At the r²SCAN+rVV10 level, cubic Gd3SnO (space group Pm-3m) shows a net magnetization of 0.00 μB/atom.

According to r2SCAN, orthorhombic IrNb15N16 (space group Fmm2) has a theoretical band gap of 0.00 eV.